Computed values

the TiCu4 (100) surface [I4/m, No. 87] (8.7 Å film) was studied in DFT-PBEsol, where its work function equals 4.6 eV.

the SrAg2Zn2 (100) surface [P4/nmm, No. 129] (8.9 Å film) was studied in BEEF-vdW, where its work function equals 3.6 eV.

the Fe2CoNi3 (10-10) surface [P-3m1, No. 164] (8.5 Å film) was studied in DFT (LDA), where its work function equals 5.0 eV.

Within DFT-PBEsol, a (11-20) film of Zr2Zn2GaAl (about 8 Å thick, with In for the outermost Al) is found to have a work function of 4.5 eV.

A (001) film of ScTiIr (about 8 Å thick (on the ordered crystal's own axes), with La for the outermost Sc) was studied in EV93 (remark: doubtful), where its work function equals 2.2 eV.

Within hybrid DFT (HSE06), the Sc5GeS4 (001) surface [I4/m, No. 87] (10.4 Å film) is found to have a work function of 2.9 eV.

the Sc2PdGa3 (10-10) surface [P63/mmc, No. 194] (9.1 Å film) was studied in DFT-PBEsol, where its work function equals 3.5 eV.

Within optB88-vdW, the Mg6Pd2Cu (11-20) surface [P-3m1, No. 164] (4.6 Å film) is found to have a work function of 3.5 eV.

Within BEEF-vdW, a (10-10) film of Mg2Ir3Sb (about 8 Å thick (on the ordered crystal's own axes), with Cd for the outermost Mg) is found to have a work function of 4.8 eV.

the Ti2RuCoSi2 (100) surface [Pmn21, No. 31] (3.8 Å film) was studied in hybrid DFT (HSE06), where its work function equals 4.0 eV.

the Zr5TiZn4 (110) surface [P4/mmm, No. 123] (4.6 Å film) was studied in hybrid DFT (HSE06), where its work function equals 4.0 eV.

The (100) surface of Sc5Fe [C2/m] (20.4 Å film) was studied in DFT (r2SCAN), where its work function equals 3.1 eV.

A (10-10) film of Hf2Si (about 12 Å thick) was studied in DFT-PBEsol, where its work function equals 3.9 eV.

Within DFT (LDA), the (10-10) surface of Ru5Ir [P-62m] (16.2 Å film) is found to have a work function of 4.7 eV.

The (10-10) surface of delafossite AgInO2 [R-3m] (5.7 Å film) was studied in WC, where its work function equals 5.5 eV.

Within DFT-PBEsol, the VAu3 (0001) surface [P63/mmc, No. 194] (9.2 Å film) (remark: not the ground state) is found to have a work function of 4.8 eV.